DFT results

Task: estimate the transition-state theory on HSE06-D3(BJ)//r2SCAN+rVV10 result for MoO2Cl2 adsorbed on a full inhibitor layer of (dimethylamino)trimethylsilane (bound by SiMe3(NMe2) + H* → SiC3H9* + C2H7N; 2.5 per nm²) on amorphous HfO2 with 6.7 OH per nm² (1.19 nm² cell, gas at 10 Pa) (remark: not checked against measurements; one patch of a glass that a learned potential made; with estimated vibrations).
Answer: log10(equilibrium coverage) of the molecularly adsorbed species at 400 °C, as a fraction of sites and with reactions neglected -3.3

Q: What does r2SCAN with semicore states give for a Ga atom (bonded to 5 O at 1.87 to 2.08 Å) in In-Ga-Zn oxide (amorphous, 2:2:1 metal atomic ratio) (quenched sample no. 1, free of defects) (remark: such values missed their lab check; a learned potential made the glass)?
A: The nuclear quadrupole coupling constant C_Q of ⁷¹Ga is 12.9 MHz.

Q: What does optB88-vdW//rev-vdW-DF2 give for the reaction MoNI2* → MoI2* + N* on Mo/N-terminated β-Mo2N(001) (remark: this method puts whole depositions too far uphill; the program warned about an electronic state)?
A: The ΔE_rxn (species adsorbed separately) is 0.06 eV.

Task: estimate the harmonic transition-state theory on optB88-vdW//rev-vdW-DF2 result for the isomerization of cyclic C5* to CCCCC* over Mo(321) (ring-C5: a ring of bare carbon atoms) (remark: the same calculation in rev-vdW-DF2 missed its lab check on barriers).
Answer: base-10 logarithm of the forward reaction rate constant in s⁻¹ at 200 °C 9.7, base-10 logarithm of the forward reaction rate constant in s⁻¹ at 300 °C 10.3, base-10 logarithm of the forward reaction rate constant in s⁻¹ at 400 °C 10.8 and log10 of the reverse rate constant in s⁻¹ at 300 °C -6.9

Task: estimate the r2SCAN on HSE06 geometries result for a boron substitutional on silicon (BSi) in β-Si₃N₄ (charge 0, spin 1/2, about Cs symmetry, nucleus: Si with 4 N at 1.72 to 1.81 Å, 1.81 Å from the atom with the most spin, mean of 2 alike) (remark: the isotropic part lacks core polarization).
Answer: ²⁹Si a_iso 25.8 MHz and b(²⁹Si) (A∥ = a + 2b) 0.32 MHz

Task: estimate the DFT-HSE06 result for a nitrogen–silicon defect pair (NO–SiHf) in ordered Hf₀.₅Zr₀.₅O₂ (No. 7) (chemically ordered alloy, most stable configuration at every charge state) (remark: the supercell may bias an open shell's anisotropy; not checked against measurements).
Answer: dE_f/dε_∥ ((001) biaxial strain, tension positive, charge state +2, EF = E_VBM) -77 meV/% and ∂E_form/∂ε for [100] uniaxial loading with free lateral relaxation, tensile strain positive, charge +2, Fermi energy at the VBM -107 meV/%

Q: What does LAK give for CaCd₂ (No. 74) (structure optimized with r2SCAN, axes chosen so that c > b > a)?
A: The a-axis ρ₀λ figure of merit in the constant-mean-free-path approximation is 15.6 ×10⁻¹⁶ Ω m², the b-axis ρ₀λ figure of merit in the constant-mean-free-path approximation is 14.6 ×10⁻¹⁶ Ω m², the ρλ along the c axis at constant λ is 14.3 ×10⁻¹⁶ Ω m² and the resistivity × mean free path (constant MFP, based on direction-averaged conductivity) is 14.8 ×10⁻¹⁶ Ω m².

Task: estimate the rev-vdW-DF2 result for CHCHCH* dissociation into C₂H₂* and CH* on the Al/Co-terminated CoAl(110) surface (remark: this method missed its lab check).
Answer: barrier height from the adsorbed reactant to the transition state 0.38 eV

Task: estimate the r2SCAN+rVV10 result for a gain peak (mostly the umbrella of CH3 bonded to Si) in the infrared difference spectrum (after less before, reacting groups only, field normal to the surface, 20 cm-1 line width) of the step O-H* + SiMe3(NMe2) → O-SiMe3* + HNMe2 on Ge(100)-(2×1):H,OH (one of each per dimer, OH at the same end of every dimer in a row) (supercell cross-section 1.3 nm²) (remark: not checked against measurements; this method's intensities are noisy on Si and Ge, and weak ones by twofold or more; the product may have lower forms).
Answer: gain in integrated IR intensity per cell, taken as that of one line of matching height 21 km/mol

Q: What does r2SCAN on HSE06 geometries give for Si on Ga's site next to interstitial O in β-Ga2O3 (C2/m) (charge 0, spin 1/2, on the Ga site with 4 O at a mean 1.84 Å, about C1 symmetry, nucleus: O with 1 Si at 1.76 Å, 2 Ga at 1.92 to 2.02 Å and 1 O at 2.01 Å, 2.01 Å from the atom with the most spin) (remark: this charge is never the stable one)?
A: The integrated spin magnetization in the atom's Voronoi volume is 0.254 electrons.

Task: estimate the CCSD(T) with measured sublimation enthalpies and rev-vdW-DF2's formation energy of the solid result for the reaction IrH(PF3)4(g) + 2 SiH2I2(g) → IrSi(s) + SiI4(g) + 4 PF3(g) + 5/2 H2(g).
Answer: enthalpy of reaction at 298 K 0.99 eV

Task: estimate the B2GP-PLYP-D3(BJ)//ωB97X-D3(BJ) result for the gas-phase dissociative ionization e⁻ + Ir(iPr-amd)(CO) → Ir(CO) + iPr-amd⁺ (rearranged) + 2 e⁻ (iPr-amd: N,N'-diisopropylacetamidinato) (remark: not checked against measurements).
Answer: thermodynamic energy threshold E_thr at 0 K 9.34 eV

Task: estimate the RPBE//rev-vdW-DF2 result for the reaction BH3* + Cl* → BH2* + HCl* on Cu(111).
Answer: activation barrier with respect to the separately adsorbed reactants 1.47 eV

Q: What does B3LYP-D4/C-PCM give for the third intermediate in the aqueous cleavage of the Si-O bond of SiF3-OB(OH)3⁻ (a cluster model of borosilicate glass) by acid hydrolysis with H3O⁺ (3 further explicit waters, etchant at 1 mol/L, associative path; at this point: adduct)?
A: The Si–O_LG distance (LG: leaving group) is 1.886 Å.

Task: estimate the DD-RSH-CAM result for a chromium substitutional on titanium (CrTi) in rutile TiO₂ (No. 136) (remark: less sure for a partly filled d or f shell; a charge may not be stable; this method missed its lab check).
Answer: (+1/+2) double donor level above the valence band 0.04 eV and (+1/+2) double donor level below the conduction band 4.04 eV

Task: estimate the HSE06 on r2SCAN+rVV10 geometries result for ZrO₂ (polar orthorhombic Pca2₁) doped with Nd on 6.25% of the cation sublattice and charge-balanced by vacancies on 1.56% of O sites ((001) film, in-plane biaxial strain +2%, a single quasi-random Zr₃₀Nd₂O₆₃ configuration) (remark: not checked against measurements; 4f levels left out).
Answer: computed VBM–CBM gap (counting any defect levels) 4.8 eV